Calculated properties

sodium lanthanum oxide, thin film exposing the (110) face, thickness ~8 Å, Sm replacing the outermost La atoms by DFT-PBE => maximum site-projected spin moment 4.889 μB
LiMnVO4 (Cmcm, #63) by DFT (LDA) (remark: not the ground state) => maximum site-projected spin moment 4.238 μB